DFT results

compound	functional	remark	harmonic free energy of adsorption at 10 Pa (200 °C) [eV]	harmonic free energy of adsorption at 10 Pa (300 °C) [eV]	harmonic free energy of adsorption at 10 Pa (400 °C) [eV]
Mo(321) with adsorbed MoO2Br	r2SCAN+rVV10//rev-vdW-DF2	the same calculation in rev-vdW-DF2 missed its lab check on binding energies; some starts fell apart, so it may be short-lived	-5.79	-5.49	-5.19